Formula & Case & Method & Remark & Shortest hydrogen bond (Br-H···O, from the adsorbate's H to the acceptor) [Å] & Largest change in Br-H bond length on adsorption [Å] \\
\hline
HBr adsorbed on amorphous SiO$_{2}$ with 2.1 OSiMe3 and 2.1 OH per nm² & undissociated, 0.69 molecules/nm² & r2SCAN+rVV10 & one small patch, and a learned potential made the glass; the surface is metastable, as it has a lower form & 1.82 & 0.031 \\